First-principles data

Task: estimate the r2SCAN on r2SCAN+rVV10 geometries result for an As atom (bonded to 3 H, and to Ga of the surface) of intact adsorbed AsH3 on GaAs(110) (clean surface) (at a coverage of 0.74/nm²).
Answer: Bader charge of As (ground state) 0.69 e, Bader charge of As (with the core hole, counting its charge) 0.44 e and adsorbate's gain of Bader electrons with the core hole (which overstates the charge transfer) 0.37